Calculated properties

We ran r2SCAN on Ti5MoPd4 (space group P4/mmm) and found that its mean Bader basin volume (Ti) is 10.5 Å³, its mean Bader basin volume (Mo) is 21.1 Å³ and its mean Bader basin volume (Pd) is 20.8 Å³. When CaCo3Rh3As4 (space group P-6m2) is calculated with r2SCAN, the mean Bader basin volume (Ca) is 12.1 Å³, the mean Bader basin volume (Co) is 11.7 Å³, the mean Bader basin volume (Rh) is 15.7 Å³ and the mean Bader basin volume (As) is 16.4 Å³. We ran r2SCAN on Chevrel-phase Mo6TmS8 and found that its mean Bader basin volume (Tm) is 15.5 Å³, its mean Bader basin volume (Mo) is 13.1 Å³ and its mean Bader basin volume (S) is 22.0 Å³. We ran r2SCAN on tetragonal scandium palladium silicide ScPd2Si2 (space group P4/nmm) and found that its mean Bader basin volume (Sc) is 11.8 Å³, its mean Bader basin volume (Pd) is 20.1 Å³ and its mean Bader basin volume (Si) is 14.3 Å³. When triclinic indium tin oxide In4Sn3O12 (space group P-1) is calculated with r2SCAN, the mean Bader basin volume (In) is 11.7 Å³, the mean Bader basin volume (Sn) is 10.3 Å³ and the mean Bader basin volume (O) is 12.8 Å³. We ran r²SCAN+rVV10 on monoclinic Ca6PN2I3 (space group C2/m) and found that its mean Bader basin volume (Ca) is 14.0 Å³, its mean Bader basin volume (P) is 37.0 Å³, its mean Bader basin volume (N) is 23.4 Å³ and its mean Bader basin volume (I) is 42.3 Å³. We ran r2SCAN on monoclinic magnesium hafnium niobium nitride MgHf2Nb3N6 (space group C2/m) and found that its mean Bader basin volume (Mg) is 4.4 Å³, its mean Bader basin volume (Hf) is 10.2 Å³, its mean Bader basin volume (Nb) is 11.6 Å³ and its mean Bader basin volume (N) is 11.9 Å³. We ran r2SCAN on NdMo6Se8 (space group R-3) and found that its mean Bader basin volume (Nd) is 20.4 Å³, its mean Bader basin volume (Mo) is 14.2 Å³ and its mean Bader basin volume (Se) is 26.2 Å³. When Ba2PtIn7 (space group P-4m2) is calculated with r2SCAN, the mean Bader basin volume (Ba) is 29.2 Å³, the mean Bader basin volume (Pt) is 30.4 Å³ and the mean Bader basin volume (In) is 28.2 Å³. When monoclinic Ni2Ag2SbO6 (space group C2/m) is calculated with r²SCAN+U, the mean Bader basin volume (Ag) is 22.6 Å³, the mean Bader basin volume (Ni) is 8.4 Å³, the mean Bader basin volume (Sb) is 9.1 Å³ and the mean Bader basin volume (O) is 12.7 Å³. When monoclinic strontium chromium fluoride SrCrF5 (space group C2/c) is calculated with r²SCAN+U, the mean Bader basin volume (Sr) is 16.8 Å³, the mean Bader basin volume (Cr) is 7.6 Å³ and the mean Bader basin volume (F) is 16.5 Å³. We ran r2SCAN on Zr3Sn4Sb2 (space group C2) and found that its mean Bader basin volume (Zr) is 16.6 Å³, its mean Bader basin volume (Sn) is 25.2 Å³ and its mean Bader basin volume (Sb) is 27.2 Å³.